| crystal | system | method | remark | reacting Ru-C distance at the transition state (shorter of two) [Å] | reacting Ru-C distance at the transition state (longer of two) [Å] | reacting Ru-Ru distance at the transition state [Å] |
|---|---|---|---|---|---|---|
| clean (0001) facet of Ru | reaction Ru(tmm)(CO)3 → Ru(tmm)(CO)2* + CO* (Ru(tmm)(CO)3 = tricarbonyl(trimethylenemethane)ruthenium) at a full inhibitor layer of trimethylamine (bound by NMe3 → C3H8N* + ½ H2; 3.2 per nm²), surface cell area 1.57 nm² | r2SCAN+rVV10 | other bonds change too; the inhibitors move aside, over an unknown barrier | 1.95 | 2.47 | 2.95 |